Calculated properties

BaPdGaAl (R3m, #160) was studied in r2SCAN, where its real part of the dielectric function at 633 nm equals -3.3 and its optical dielectric constant (imaginary part, 633 nm) equals 7.1. Within r2SCAN, Sr₂AgSn (Fm3̄m, #225) is found to have a real part of the dielectric function at 633 nm of -1.6 and an optical dielectric constant (imaginary part, 633 nm) of 14. Hf2Nb2Rh (I4/mmm) was studied in r2SCAN, where its real part of the dielectric function at 633 nm equals -0.81 and its optical dielectric constant (imaginary part, 633 nm) equals 23. Within r2SCAN, Y₄Pd₁₂Si (Im3̄m, #229) is found to have a real part of the dielectric function at 633 nm of 8.1 and an optical dielectric constant (imaginary part, 633 nm) of 23. Within r2SCAN, ScNb2Mn3 (P4/mmm) is found to have a real part of the dielectric function at 633 nm of 2.0 and an optical dielectric constant (imaginary part, 633 nm) of 20. Within r2SCAN, La₆Ir₄Pd (I4̄2m, #121) is found to have a real part of the dielectric function at 633 nm of 6.3 and an optical dielectric constant (imaginary part, 633 nm) of 22. Mg₃Au₄In₇ (C2/m, #12) was studied in r2SCAN, where its real part of the dielectric function at 633 nm equals -27 and its optical dielectric constant (imaginary part, 633 nm) equals 23. Within r2SCAN, Ni₅Cu₂SiB₂ (P4/mbm, #127) is found to have a real part of the dielectric function at 633 nm of -9.9 and an optical dielectric constant (imaginary part, 633 nm) of 16. Pd2AgAu (P4/mmm) was studied in r2SCAN, where its real part of the dielectric function at 633 nm equals -5.3 and its optical dielectric constant (imaginary part, 633 nm) equals 15. Hf3ZrAl8 (P3m1) was studied in r2SCAN, where its real part of the dielectric function at 633 nm equals 5.0 and its optical dielectric constant (imaginary part, 633 nm) equals 26. CaMg₂Rh (Cmcm, #63) was studied in r2SCAN, where its real part of the dielectric function at 633 nm equals -8.8 and its optical dielectric constant (imaginary part, 633 nm) equals 13. Hf₃Rh₄Ag (R3̄m, #166) was studied in r2SCAN, where its real part of the dielectric function at 633 nm equals 2.7 and its optical dielectric constant (imaginary part, 633 nm) equals 14. Within r2SCAN, BaMg2Au4Zn (R-3m) is found to have a real part of the dielectric function at 633 nm of -11 and an optical dielectric constant (imaginary part, 633 nm) of 25. TiV₅Mo₄ (P4/mmm, #123) was studied in r2SCAN, where its real part of the dielectric function at 633 nm equals -0.30 and its optical dielectric constant (imaginary part, 633 nm) equals 27. Ca2PtP2 (C2/m) was studied in r2SCAN, where its real part of the dielectric function at 633 nm equals 5.1 and its optical dielectric constant (imaginary part, 633 nm) equals 10. CoSnSb (F4̄3m, #216) was studied in r2SCAN, where its real part of the dielectric function at 633 nm equals 4.4 and its optical dielectric constant (imaginary part, 633 nm) equals 18.